Q: What does r²SCAN+rVV10 give for MnTaNb2S6 (P21)?
A: The volume is 18.6 Å³ per atom.